Task: estimate the SevenNet-0 (machine-learned potential) result for IrSbP in P2_1/c.
Answer: volume 19.2 Å^3/atom